Computed values

Compound  Space group  System  Theory  Remark  Result
bare CoSi2(111), ending in a Si-Co-Si trilayer  -  Br atom (bonded to Si and Co of the surface) of adsorbed atomic Br, coverage 0.91 per nm²  r²SCAN+rVV10  -  bond length Br-Si (to the surface) 2.35 Å; bond length Br-Co (to the surface) 2.51 Å; height above the adsorbate-free surface's top heavy atom 1.8 Å
diamond cubic Si  Fd-3m  In on Si's site next to interstitial C, charge 0, spin 1/2, about Cs symmetry, nucleus: C with 3 Si at 1.80 to 1.83 Å, part of the defect and with the most spin  DD-PBE0 on HSE06 geometries  sensitive to the k-mesh  net spin on the atom (in its Voronoi cell) 0.466 electrons
H-transfer step from adsorbed CH3C(CH2)OH to the Ir(211) surface, CH3C(CH2)OH* → CH3C(CH)OH* + H*  -  -  optB88-vdW//rev-vdW-DF2  not checked against measurements  reaction energy (each species adsorbed separately) -0.32 eV
Cl atom loss from gaseous SiCl2(PH3) to form SiCl(PH3)  -  -  r²SCAN-D4//ωB97X-D3(BJ)  not checked against measurements  bond dissociation energy at 0 K 4.03 eV
non-crystalline In–Ga–Zn oxide with [In]:[Ga]:[Zn] = 1:1:2  -  O atom (neighbours Ga at 1.87 Å (which has 3 O), Zn at 1.97 Å (4 O), In at 2.16 Å (5 O), Zn at 2.32 Å (5 O); 3.04 Å from the defect) at an O vacancy (charge +1; the missing O was bonded to 2 Ga and 1 Zn; nearest metals Ga at 1.6 Å, Ga at 2.0 Å, Zn at 2.3 Å, Zn at 3.5 Å and Ga at 3.6 Å)  r²SCAN  a learned potential made the glass; this form is never the stable one in HSE06  net s spin on the atom (in its PAW sphere) 0.005 electrons; net p spin on the atom (in its PAW sphere) 0.066 electrons
homogeneous gas reaction in which MoCl5 and SiH2I2 swap ligands to yield MoCl4I and SiH2ClI  -  -  PW6B95-D3(BJ)//ωB97X-D3(BJ)  not checked against measurements  activation enthalpy at 298 K (from separated reactants, doublet path) 44.2 kJ/mol
a-InGaZnO4  -  reaction In-O + H2O → In-OH + H-O of one molecule with one In-O bond, at one 2.27 Å bond picked as typical, with the attacked In bonded to 6 O, and the leaving O to 2 Ga, 1 Zn and 1 In at angles of 95°, 96° and 96° to the bond  rev-vdW-DF2 on r²SCAN+rVV10 geometries  the same calculation in r2SCAN+rVV10 missed its lab check on reaction energies; a learned potential made the glass; other bonds change too; the search is unsure in glasses with a metal; the attacked bond doesn't fully break  reaction energy (from the free gas and the empty glass, negative if favourable) 0.76 eV
surface dissociation step CH3CCH3* + * → CH3CCH2* + H* on Ni/Si-terminated NiSi(111)  -  -  harmonic transition-state theory on rev-vdW-DF2  this method missed its lab check on barriers  log10 of the forward rate constant in s⁻¹ (200 °C) 5.1; log10 of the forward rate constant in s⁻¹ (300 °C) 6.6; log10 of the forward rate constant in s⁻¹ (400 °C) 7.7; log10 of the backward rate constant in s⁻¹ (300 °C, per site at unit coverages) -2.2
wurtzite Zn0.67Mg0.33O with Sn on 2.08% of the cation sites and compensating vacancies on 2.08% of the cation sites  -  stress-free, one quasi-random Zn30Mg16SnO48 cell, uniform polarization reversal through the layered hexagonal structure  GGA-PBEsol  the same calculation in r2SCAN+rVV10 missed its lab check; real films switch at far lower fields  intrinsic coercive field from the path's steepest slope (forward) 5.8 MV/cm; intrinsic coercive field from the path's steepest slope (backward) 7.1 MV/cm
non-crystalline In–Ga–Zn oxide with [In]:[Ga]:[Zn] = 1:4:1  -  O atom (bonded to 3 Ga; 3.26 Å from the defect) at interstitial H (charge -1; as a hydroxyl; nearest metals Ga at 2.4 Å, Ga at 2.5 Å, Ga at 2.9 Å, In at 3.1 Å and Ga at 3.3 Å)  r²SCAN  not checked against measurements; a learned potential made the glass; metals trap two of the electrons, and in HSE06 such forms are almost never as stable as charge +1; without the cell's charged background, about 0.2 eV higher per unit of positive charge; with the core hole its sign may differ  initial-state O 1s binding-energy shift (relative to its element's mean in the defect-free film) 0.42 eV; initial-state O 1s binding-energy shift (relative to the same atom without the defect) -0.04 eV
aluminum nitride  -  As-for-N substitution (AsN), charge 0, atom: Al with 3 N at 1.87 to 1.88 Å and 1 As at 2.23 Å, 2.2 Å from the defect  PBEsol ΔSCF on r²SCAN geometries  such values missed their lab check, which had only other elements  core-level Al 2p binding-energy shift (relative to the perfect crystal) -0.46 eV
interstitial Zn atom in a-SiO2 with an OH:Si ratio of 1:6  -  E_F = E_CBM − E_g/2  PBEsol on r²SCAN geometries  not checked against measurements; the glass is a bond-switching model; no lower charge was tried  most stable charge state 0.00 e
gas-phase ion-pair formation e⁻ + CoCp(CO)2 → Co(CO)2⁺ + Cp⁻ + e⁻  -  -  ωB97M-V//ωB97X-D3(BJ)  not checked against measurements; unsure, as CCSD(T) disagrees  thermochemical threshold energy at 0 K 8.20 eV
N2 adsorbed on a bare Si0.5Ge0.5(100) slab, p(2×2), dimers buckled  -  molecularly adsorbed at 0.82 per nm²  r²SCAN+rVV10  this method missed its lab check; one random arrangement of the alloy  adsorption energy (negative if bound) -0.23 eV
isolated neutral Ir–Pt atom pair  -  lowest state identified, spin-unrestricted SCF  scalar-relativistic r²SCAN  -  net number of unpaired spins (1.8 Å apart) 3; net number of unpaired spins (2 Å apart) 3; net number of unpaired spins (2.2 Å apart) 3
clean tungsten (110) surface  -  reaction [CH3O3S]* + Mo(CO)6 → [CH3O3S]Mo(CO)5* + CO at a full inhibitor layer of methanesulfonic acid (bound by MeSO3H → CH3SO3* + ½ H2; 6.1 per nm²), 1.48 nm² surface unit cell, gas-phase pressure of 10 Pa  transition-state theory on r²SCAN+rVV10  not checked against measurements; with estimated vibrations  log10 of the net rate per site in s⁻¹, ignoring competing reactions (150 °C) -12.9; log10 of the net rate per site in s⁻¹, ignoring competing reactions (250 °C) -10.9; log10 of the net rate per site in s⁻¹, ignoring competing reactions (350 °C) -9.5
gaseous ScH3  -  -  PBE0-D3(BJ)  -  dipole moment 0.04 D; HOMO energy -7.53 eV; computed HOMO-LUMO gap 5.16 eV; zero-point energy 36.2 kJ/mol; standard entropy at 298 K 229 J/(mol K); harmonic wavenumber of the strongest infrared band 1545 cm-1
gas-phase ion-pair formation e⁻ + AlMe(nBu) → AlMe⁺ + nBu⁻ + e⁻  -  -  ωB97M-V//ωB97X-D3(BJ)  not checked against measurements  thermochemical threshold energy at 0 K 9.32 eV
perovskite SrTiO3:Zr (1 Zr_Ti per 4 f.u.)  -  (001)-oriented film fully strained on LaNiO3, P4 symmetry, pseudocubic axes a ≤ b  r²SCAN+rVV10  this method missed its lab check; for one orientation of the dopants; the cell is polar, so this may be a frozen ferroelectric's response; r2SCAN+rVV10 missed a lab check of how strain shifts anatase's soft mode; omits the quantum motion that keeps real SrTiO3 non-polar  soft-mode frequency along a 153 cm-1; soft-mode frequency along b 153 cm-1; soft-mode frequency along c 130 cm-1; soft-mode share of the ionic permittivity along a 0.11; soft-mode share of the ionic permittivity along b 0.11; soft-mode share of the ionic permittivity along c 0.10
near-interfacial V_Si center in a Si3N4-on-Si(001) stack  -  site with 4 bonded Si neighbours, 9.3 Å into Si from interface 2  HSE  one site in one model  net spin moment (charge state +2) 0.00 μB; shortest distance across the vacancy, Si-Si (charge state +2) 3.78 Å
α-alumina  R-3c  C-for-O substitution (CO), charge +2, C1 symmetry, local vibrational mode: the only one  r²SCAN  its lab check passed, but had no case like this; may lie within the host's longitudinal optical band  isotope shift of the harmonic wavenumber (¹³C in place of ¹²C at the defect's C) -21.5 cm-1
SiHBr3 adsorbed on the (10-12) facet of NbSi2 with Si as the terminating layer  -  -  rev-vdW-DF2  this method missed its lab check on binding energies; some starts fell apart, so it may be short-lived  harmonic free energy of adsorption at 10 Pa (200 °C) 0.79 eV; harmonic free energy of adsorption at 10 Pa (300 °C) 1.05 eV; harmonic free energy of adsorption at 10 Pa (400 °C) 1.29 eV
wurtzite ZnO with Cd on 25% of the cation sites  -  (0001) film at +2% biaxial strain, one quasi-random Zn36Cd12O48 cell  GGA-PBEsol  not checked against measurements; the gap is narrow, which makes responses unsure  electromechanical coupling kt² 14.2 %
amorphous HfO2 with 6.7 OH per nm²  -  methoxo(methyl)bis(methylcyclopentadienyl)hafnium adsorbed, 1.19 nm² cell  r²SCAN+rVV10  one patch of a glass that a learned potential made  shortest distance from the molecule's O to the surface's H 1.69 Å; elongation of the molecule's most stretched Hf-O bond on adsorption 3 %; net Bader charge of the adsorbed molecule 0.03 e
one Ti atom on free-standing graphene with a divacancy whose 4 rim atoms are replaced by N and O in turn  -  -  HSE06+rVV10 on r²SCAN+rVV10 geometries  the same calculation in r2SCAN+rVV10 missed its lab check  binding energy (at its deepest site, against the free atom, positive if bound) 5.11 eV; energy relative to the free atom (at the transition state for passing through) -4.70 eV; energy relative to an adatom on the pristine sheet (at its deepest site) -3.77 eV; energy relative to an adatom on the pristine sheet (at the transition state for passing through) -3.36 eV
bare Cu(111) versus AlN(0001), with NH2 on three in four of the top Al atoms and NH3 on the rest  -  initial uptake of HfI4 with no inhibitor, precursor at 10 Pa  transition-state theory on optB88-vdW//r²SCAN+rVV10 (no better than guessing on published processes)  r2SCAN+rVV10 missed its lab check on sticking probabilities; first steps on ideal surfaces, not a film's selectivity; this approach missed its lab check on selectivity; uptake on Cu(111) may be too high  log10 of the uptake rate on Cu(111) over that on AlN (150 °C) 0.0; log10 of the uptake rate on Cu(111) over that on AlN (250 °C) 0.0; log10 of the uptake rate on Cu(111) over that on AlN (350 °C) -0.8
Si-site C at the symmetric tilt grain boundary with (114) boundary plane and [1-10] tilt axis in C11b WSi2  -  0.82 nm² per solute atom  RPBE  not checked against measurements  segregation energy from a substitutional site in bulk WSi2 (negative if bound) (most stable site) -2.39 eV
isolated neutral Mn–Cu atom pair  -  lowest state found, E(AB) − E(A) − E(B)  scalar-relativistic LDA  not checked against measurements  interaction energy (0.6 Å apart) 602.5 eV; interaction energy (0.7 Å apart) 336.8 eV; interaction energy (0.8 Å apart) 198.8 eV; interaction energy (0.9 Å apart) 120.1 eV; interaction energy (1 Å apart) 72.88 eV; interaction energy (1.1 Å apart) 44.41 eV
SiHOH adsorbed on Mo(321)  -  -  RPBE//rev-vdW-DF2  the same calculation in rev-vdW-DF2 missed its lab check; some starts fell apart, so it may be short-lived  formation energy (against H2O(g), SiH4(g) and H2(g)) -2.28 eV
free-standing (101) slab of tetragonal (P42/nmc) HfO2 with 6 cation layers  -  indexed on a 3.6 × 3.6 × 5.2 Å cell, bare, doped with 1 Si for Hf per 45 Å² cell, dopants in the outermost cation layer  one-shot HSE06 on r²SCAN+rVV10 orbitals and geometries  not checked against measurements; the doped film is only metastable  solution energy (taking up α-cristobalite and giving off monoclinic HfO2) 0.616 eV per Si
reaction SiClBrI(g) + e⁻ → SiClBr⁻(g) + I(g)  -  -  r²SCAN-D4//ωB97X-D3(BJ)  not checked against measurements  thermochemical threshold energy at 0 K 0.24 eV
a 5-layer stack of WSe2 in AbA BcB CbC BaB AcA stacking  -  sites lettered from the bottom, anions in capitals  r²SCAN+rVV10  not checked against measurements  valence band maximum relative to the vacuum above (at Γ) -5.139 eV; share of the valence band maximum on layer 1 from the bottom 2 %; share of the valence band maximum on layer 2 from the bottom 12 %; share of the valence band maximum on layer 3 from the bottom 31 %; share of the valence band maximum on layer 4 from the bottom 41 %; share of the valence band maximum on layer 5 from the bottom 14 %